Formula	Case	Functional	Remark	Bader charge on the reacting Rh atom in the transition state [e]	Bader charge on the reacting Mo atom in the transition state [e]	Bader charge on the reacting Cl atom in the transition state [e]
clean Rh(111)	reaction MoO2Cl2 → MoO2Cl* + Cl* at a full inhibitor layer of aniline (bound by aniline → C6H6N* + ½ H2; 3.0 per nm²), less one molecule per cell,, 0.99 nm² cell	r2SCAN+rVV10	r2SCAN+rVV10's magnetism here may be an artefact	0.09	2.18	-0.51